First-principles data

K3F2Br (Immm); GGA-PBEsol; Voigt–Reuss–Hill shear modulus: 10.87 GPa; VRH-averaged elastic modulus E: 28.01 GPa; VRH Poisson's ratio: 0.289; longitudinal wave velocity of the polycrystalline aggregate: 3.739 km/s; transverse elastic wave velocity in the polycrystal: 2.037 km/s
GaSnNaF6 (P312); PET-MAD-S 1.6 (machine-learned potential); Voigt–Reuss–Hill shear modulus: 17.15 GPa; VRH-averaged elastic modulus E: 46.80 GPa; C11: 86.45 GPa; C12: 60.11 GPa; C13: 45.26 GPa; C33: 60.70 GPa
TaIrSi (F-43m); PET-OMat-S (machine-learned potential); Voigt–Reuss–Hill shear modulus: 74.82 GPa; VRH-averaged elastic modulus E: 200.2 GPa; C11: 285.0 GPa; C12: 165.5 GPa; C44: 86.96 GPa; VRH Poisson's ratio: 0.338
GaAlAg2S2Te2 (P1); PET-MAD-S 1.6 (machine-learned potential); Voigt–Reuss–Hill shear modulus: 17.30 GPa; VRH-averaged elastic modulus E: 46.67 GPa; frequency of the highest optical mode at Γ in the computed cell: 406.8 cm⁻¹; alloy formation enthalpy from the Cc parent compounds AgAlSTe and AgGaSTe: 0.419 meV per atom; VRH Poisson's ratio: 0.349; longitudinal wave velocity of the polycrystalline aggregate: 3.822 km/s
In2CuPdAu2 (C2); MACE-MPA-0 (machine-learned potential); Voigt–Reuss–Hill shear modulus: 22.77 GPa; VRH-averaged elastic modulus E: 63.00 GPa; VRH Poisson's ratio: 0.383; longitudinal wave velocity of the polycrystalline aggregate: 3.183 km/s; transverse elastic wave velocity in the polycrystal: 1.384 km/s; Debye temperature (elastic): 176.1 K
Bi3SbS4Te2 (Pm); r2SCAN+D3(BJ); Voigt–Reuss–Hill shear modulus: 18.87 GPa; VRH-averaged elastic modulus E: 47.31 GPa; frequency of the highest optical mode at Γ in the computed cell: 253.1 cm⁻¹; VRH Poisson's ratio: 0.254
Cu2Co2NiTa (Imm2); MACE-MPA-0 (machine-learned potential); Voigt–Reuss–Hill shear modulus: 77.05 GPa; VRH-averaged elastic modulus E: 206.6 GPa; frequency of the highest optical mode at Γ in the computed cell: 385.4 cm⁻¹; alloy formation enthalpy from the F-43m parent compounds TaNiCu4 and TaNiCo4: 58.20 meV per atom; VRH Poisson's ratio: 0.341; longitudinal wave velocity of the polycrystalline aggregate: 5.404 km/s
C3BrN (P21/m); PET-MAD-S 1.6+D3(BJ) (machine-learned potential); Voigt–Reuss–Hill shear modulus: 5.57 GPa; VRH-averaged elastic modulus E: 14.53 GPa; VRH Poisson's ratio: 0.305
K4SSe (P4/mmm); GGA-PBEsol; Voigt–Reuss–Hill shear modulus: 9.37 GPa; VRH-averaged elastic modulus E: 24.09 GPa; C11: 30.71 GPa; C12: 13.82 GPa; C13: 11.40 GPa
SnNiAg2 (P4/mmm); MACE-MPA-0 (machine-learned potential); Voigt–Reuss–Hill shear modulus: 23.37 GPa; VRH-averaged elastic modulus E: 64.38 GPa; C11: 111.0 GPa; C12: 94.62 GPa; C13: 67.20 GPa; C33: 112.5 GPa
ZnMg3O4 (P-43m); GGA-PBEsol; Voigt–Reuss–Hill shear modulus: 44.18 GPa; VRH-averaged elastic modulus E: 118.8 GPa; frequency of the highest optical mode at Γ in the computed cell: 530.9 cm⁻¹; alloy formation enthalpy from the F-43m parent compounds ZnO and MgO: -10.31 meV per atom; VRH Poisson's ratio: 0.344; longitudinal wave velocity of the polycrystalline aggregate: 7.260 km/s
Ta2AsP3 (P1); GGA-PBEsol; Voigt–Reuss–Hill shear modulus: 115.1 GPa; VRH-averaged elastic modulus E: 281.1 GPa; frequency of the highest optical mode at Γ in the computed cell: 397.6 cm⁻¹; alloy formation enthalpy from the C2/m parent compounds TaAs2 and TaP2: 10.22 meV per atom; VRH Poisson's ratio: 0.221; longitudinal wave velocity of the polycrystalline aggregate: 5.948 km/s
sodium aluminium hydride (Cmcm); PET-MAD-S 1.6+D3(BJ) (machine-learned potential); Voigt–Reuss–Hill shear modulus: 7.90 GPa; VRH-averaged elastic modulus E: 20.23 GPa; VRH Poisson's ratio: 0.280; longitudinal wave velocity of the polycrystalline aggregate: 4.669 km/s; transverse elastic wave velocity in the polycrystal: 2.582 km/s; Debye temperature (elastic): 368.0 K
In4GeBi2S (I-42m); GGA-PBEsol; Voigt–Reuss–Hill shear modulus: 15.57 GPa; VRH-averaged elastic modulus E: 41.45 GPa; C11: 54.59 GPa; C12: 34.33 GPa; C13: 33.58 GPa; C33: 56.11 GPa
Zn4CuNi2 (I4/mmm); SevenNet-l3i5 (machine-learned potential); Voigt–Reuss–Hill shear modulus: 23.77 GPa; VRH-averaged elastic modulus E: 66.77 GPa; C11: 120.9 GPa; C12: 119.4 GPa; C13: 106.2 GPa; C33: 144.9 GPa
Ta10SiGe (C2/m); PET-OMat-S (machine-learned potential); Voigt–Reuss–Hill shear modulus: 49.16 GPa; VRH-averaged elastic modulus E: 135.4 GPa; frequency of the highest optical mode at Γ in the computed cell: 289.6 cm⁻¹; VRH Poisson's ratio: 0.377; longitudinal wave velocity of the polycrystalline aggregate: 4.075 km/s; transverse elastic wave velocity in the polycrystal: 1.809 km/s
Ni3IrRu5 (P31m); PET-OMat-S (machine-learned potential); Voigt–Reuss–Hill shear modulus: 133.2 GPa; VRH-averaged elastic modulus E: 340.0 GPa; C11: 478.3 GPa; C12: 175.1 GPa; C13: 126.1 GPa; C33: 472.7 GPa
AgBaP (P-6m2); r²SCAN; Voigt–Reuss–Hill shear modulus: 33.61 GPa; VRH-averaged elastic modulus E: 84.02 GPa; C11: 119.2 GPa; C12: 41.32 GPa; C13: 23.91 GPa
SnGa2SiSe2 (R3m); r2SCAN+rVV10; Voigt–Reuss–Hill shear modulus: 21.24 GPa; VRH-averaged elastic modulus E: 53.30 GPa; C11: 96.06 GPa; C12: 30.50 GPa; C13: 14.96 GPa; C33: 43.53 GPa
NaTl2AlF6 (Fm-3m); SevenNet-l3i5 (machine-learned potential); Voigt–Reuss–Hill shear modulus: 17.00 GPa; VRH-averaged elastic modulus E: 44.95 GPa; C11: 61.17 GPa; C12: 32.67 GPa; C44: 19.12 GPa; VRH Poisson's ratio: 0.322
CaNi4AsP2 (P4/mmm); PET-OMat-S (machine-learned potential); Voigt–Reuss–Hill shear modulus: 58.05 GPa; VRH-averaged elastic modulus E: 150.8 GPa; C11: 225.7 GPa; C12: 64.89 GPa; C13: 84.59 GPa; C33: 205.1 GPa
Sn2CaAs (P4/mmm); MACE-MPA-0 (machine-learned potential); Voigt–Reuss–Hill shear modulus: 13.16 GPa; VRH-averaged elastic modulus E: 35.99 GPa; C11: 70.32 GPa; C12: 41.82 GPa; C13: 33.91 GPa; C33: 54.60 GPa
LaIn2BiS4 (P2/m); PET-OMat-S (machine-learned potential); Voigt–Reuss–Hill shear modulus: 18.14 GPa; VRH-averaged elastic modulus E: 47.30 GPa; frequency of the highest optical mode at Γ in the computed cell: 243.5 cm⁻¹; VRH Poisson's ratio: 0.304; longitudinal wave velocity of the polycrystalline aggregate: 3.515 km/s; transverse elastic wave velocity in the polycrystal: 1.865 km/s
VW2B4 (Immm); PET-OMAD-S (machine-learned potential); Voigt–Reuss–Hill shear modulus: 182.5 GPa; VRH-averaged elastic modulus E: 454.1 GPa; VRH Poisson's ratio: 0.244; longitudinal wave velocity of the polycrystalline aggregate: 6.736 km/s; transverse elastic wave velocity in the polycrystal: 3.920 km/s; Debye temperature (elastic): 617.4 K
RbPN2 (Fd-3m); MACE-MPA-0 (machine-learned potential); Voigt–Reuss–Hill shear modulus: 105.3 GPa; VRH-averaged elastic modulus E: 259.2 GPa; C11: 241.4 GPa; C12: 119.7 GPa; C44: 152.1 GPa; VRH Poisson's ratio: 0.230
MgAgGaTe3 (Cm); GGA-PBEsol; Voigt–Reuss–Hill shear modulus: 13.76 GPa; VRH-averaged elastic modulus E: 37.31 GPa; VRH Poisson's ratio: 0.356; longitudinal wave velocity of the polycrystalline aggregate: 3.438 km/s; transverse elastic wave velocity in the polycrystal: 1.626 km/s
Al2In3P2As3 (R3m); PET-OMat-S+D3(BJ) (machine-learned potential); Voigt–Reuss–Hill shear modulus: 31.68 GPa; VRH-averaged elastic modulus E: 81.70 GPa; C11: 111.9 GPa; C12: 43.52 GPa; C13: 36.22 GPa; C33: 126.2 GPa
SnCdCu2Se3S (Cm); GGA-PBEsol; Voigt–Reuss–Hill shear modulus: 22.40 GPa; VRH-averaged elastic modulus E: 60.31 GPa; frequency of the highest optical mode at Γ in the computed cell: 305.0 cm⁻¹; alloy formation enthalpy from the I-42m parent compounds Cu2CdSnSe4 and Cu2CdSnS4: 1.558 meV per atom; VRH Poisson's ratio: 0.346; longitudinal wave velocity of the polycrystalline aggregate: 4.114 km/s
Sn2SiGe2 (Imm2); SevenNet-l3i5 (machine-learned potential); Voigt–Reuss–Hill shear modulus: 18.38 GPa; VRH-averaged elastic modulus E: 50.03 GPa; frequency of the highest optical mode at Γ in the computed cell: 327.2 cm⁻¹; alloy formation enthalpy from the Imm2 parent compounds Sn2Si3 and Sn2Ge3: -12.62 meV per atom; VRH Poisson's ratio: 0.361; Vickers hardness HV from an empirical formula: 2.776 GPa
In3P2As (Pmn21); PET-OMAD-S (machine-learned potential); Voigt–Reuss–Hill shear modulus: 29.22 GPa; VRH-averaged elastic modulus E: 75.63 GPa; VRH Poisson's ratio: 0.294; Vickers hardness HV from an empirical formula: 4.413 GPa; longitudinal wave velocity of the polycrystalline aggregate: 4.448 km/s; transverse elastic wave velocity in the polycrystal: 2.403 km/s
In4GaAs3N2 (Imm2); PET-OMat-S (machine-learned potential); Voigt–Reuss–Hill shear modulus: 31.95 GPa; VRH-averaged elastic modulus E: 83.09 GPa; frequency of the highest optical mode at Γ in the computed cell: 532.7 cm⁻¹; alloy formation enthalpy from the Imm2 parent compounds GaIn4N5 and GaIn4As5: 105.4 meV per atom; VRH Poisson's ratio: 0.300; Vickers hardness HV from an empirical formula: 4.824 GPa
B5N2P2As (Imm2); MACE-MPA-0 (machine-learned potential) (remark: doubtful: it relaxed to a cell whose proportions differ from the given one's by over 8%); Voigt–Reuss–Hill shear modulus: 133.0 GPa; VRH-averaged elastic modulus E: 331.4 GPa; VRH Poisson's ratio: 0.246; Vickers hardness HV from an empirical formula: 20.08 GPa; longitudinal wave velocity of the polycrystalline aggregate: 10.16 km/s; transverse elastic wave velocity in the polycrystal: 5.899 km/s